DFT results

Task: estimate the r²SCAN result for delafossite AgAlO2 (R-3m).
Answer: ion-clamped dielectric constant 5.31, ionic permittivity 4.72, optical index n 2.30, Δn 0.099, reflectance R (hν < Eg) 0.156 and high-frequency polarizability α∞ 6.20 Å³ per formula unit

Task: estimate the HSE06 result for RbSm2CuS4 (Cmcm).
Answer: ion-clamped dielectric constant 5.45, optical index n 2.33, Δn 0.184, reflectance R (hν < Eg) 0.160 and high-frequency polarizability α∞ 28.0 Å³ per formula unit

Task: estimate the r2SCAN and r2SCAN+rVV10 result for InSiSe3 (C2/m).
Answer: ion-clamped dielectric constant 7.73, ionic permittivity 6.76, optical index n 2.78, Δn 0.293, reflectance R (hν < Eg) 0.222 and high-frequency polarizability α∞ 20.9 Å³ per formula unit

Task: estimate the HSE06 result for Ca4RhO6 (R-3c).
Answer: ion-clamped dielectric constant 4.54, optical index n 2.13, Δn 0.007, reflectance R (hν < Eg) 0.130 and high-frequency polarizability α∞ 17.9 Å³ per formula unit

Q: What does HSE06 give for Hf2N2S (Immm)?
A: The ion-clamped dielectric constant is 6.58, the optical index n is 2.56, the Δn is 0.387, the reflectance R (hν < Eg) is 0.193 and the high-frequency polarizability α∞ is 12.9 Å³ per formula unit.

Q: What does r2SCAN+U+rVV10 and HSE06 give for Rb3W2Cl9 (P63/mmc)?
A: The ion-clamped dielectric constant is 3.11, the ionic permittivity is 2.90, the optical index n is 1.76, the Δn is 0.150, the reflectance R (hν < Eg) is 0.076 and the high-frequency polarizability α∞ is 37.3 Å³ per formula unit.

Q: What does HSE06 give for InGa3N4 (P3m1)?
A: The ion-clamped dielectric constant is 5.63, the optical index n is 2.37, the Δn is 0.055, the reflectance R (hν < Eg) is 0.166 and the high-frequency polarizability α∞ is 14.4 Å³ per formula unit.

Q: What does HSE06 give for BaLaAuTe2S (Cmcm)?
A: The ion-clamped dielectric constant is 7.75, the optical index n is 2.78, the Δn is 0.052, the reflectance R (hν < Eg) is 0.222 and the high-frequency polarizability α∞ is 30.1 Å³ per formula unit.

Task: estimate the HSE06 result for Mg2OS (Pmmn).
Answer: ion-clamped dielectric constant 4.15, optical index n 2.04, Δn 0.084, reflectance R (hν < Eg) 0.116 and high-frequency polarizability α∞ 6.77 Å³ per formula unit

Task: estimate the HSE06 result for NbP2Se6 (P1).
Answer: ion-clamped dielectric constant 8.39, optical index n 2.90, Δn 0.656, reflectance R (hν < Eg) 0.237 and high-frequency polarizability α∞ 39.2 Å³ per formula unit

Task: estimate the HSE06 result for La3(TeO6)(BO3) (P63).
Answer: ion-clamped dielectric constant 3.60, optical index n 1.90, Δn 0.011, reflectance R (hν < Eg) 0.096 and high-frequency polarizability α∞ 21.8 Å³ per formula unit

Q: What does r2SCAN+U and PBEsol+U give for Ca3Mn2O7 (Cmc21)?
A: The ion-clamped dielectric constant is 7.13, the ionic permittivity is 18.0, the optical index n is 2.67, the Δn is 0.235, the reflectance R (hν < Eg) is 0.207 and the high-frequency polarizability α∞ is 21.3 Å³ per formula unit.

Task: estimate the r²SCAN result for InTaO4 (I41md).
Answer: ion-clamped dielectric constant 4.64, ionic permittivity 33.0, optical index n 2.15, Δn 0.079, reflectance R (hν < Eg) 0.134 and high-frequency polarizability α∞ 9.67 Å³ per formula unit

Task: estimate the HSE06 result for TlBSe3 (Cc).
Answer: ion-clamped dielectric constant 6.75, optical index n 2.60, Δn 0.291, reflectance R (hν < Eg) 0.197 and high-frequency polarizability α∞ 19.7 Å³ per formula unit

Q: What does HSE06 give for ScTiSbO6 (P-31c)?
A: The ion-clamped dielectric constant is 4.37, the optical index n is 2.09, the Δn is 0.193, the reflectance R (hν < Eg) is 0.125 and the high-frequency polarizability α∞ is 13.0 Å³ per formula unit.

Q: What does HSE06 give for Zn2Sn3O8 (C2/m)?
A: The ion-clamped dielectric constant is 3.72, the optical index n is 1.93, the Δn is 0.163, the reflectance R (hν < Eg) is 0.101 and the high-frequency polarizability α∞ is 18.2 Å³ per formula unit.